Calculated properties

When AgMgP in F-43m, no. 216 is calculated with DFT-r2SCAN, the average atomic basin volume of magnesium from Bader analysis is 6.3 Å³, the average atomic basin volume of silver from Bader analysis is 22.4 Å³ and the average atomic basin volume of phosphorus from Bader analysis is 28.2 Å³. When Pt4RhV5 in P4/mmm, no. 123 is calculated with DFT-r2SCAN, the average atomic basin volume of vanadium from Bader analysis is 9.8 Å³, the average atomic basin volume of rhodium from Bader analysis is 17.0 Å³ and the average atomic basin volume of platinum from Bader analysis is 18.6 Å³. When Rh2InSi in P4/mmm is calculated with DFT-r2SCAN, the average atomic basin volume of rhodium from Bader analysis is 16.6 Å³, the average atomic basin volume of indium from Bader analysis is 16.1 Å³ and the average atomic basin volume of silicon from Bader analysis is 9.2 Å³. When NiBa2Po3O12 in R-3m, no. 166 is calculated with DFT-r2SCAN, the average atomic basin volume of barium from Bader analysis is 29.3 Å³, the average atomic basin volume of nickel from Bader analysis is 7.3 Å³, the average atomic basin volume of polonium from Bader analysis is 12.8 Å³ and the average atomic basin volume of oxygen from Bader analysis is 15.2 Å³.